Computed values

At the LDA level, B2 FeCo (remark: doubtful: the average over energy may be far from the value at the Fermi level itself, and can even change the other way) shows a density of states within about 0.4 eV of the Fermi level of 0.972 states/eV per atom and a spin polarisation near the Fermi level of -50.96 %.

At the r2SCAN level, a neutral missing C atom (v(C)) in NbTiC2 (space group R-3m) (28-atom cell) shows a density of states within about 0.4 eV of the Fermi level of 0.271 states/eV per atom.

At the PBEsol level, PtTe (space group R-3m) (under +1% of biaxial strain in the (0001) plane) shows a density of states within about 0.4 eV of the Fermi level of 0.450 states/eV per atom.

According to PBEsol, RuTaTi2O8 (space group Immm) (remark: doubtful) has a density of states within about 0.4 eV of the Fermi level of 0.314 states/eV per atom and a spin polarisation near the Fermi level of -39.55 %.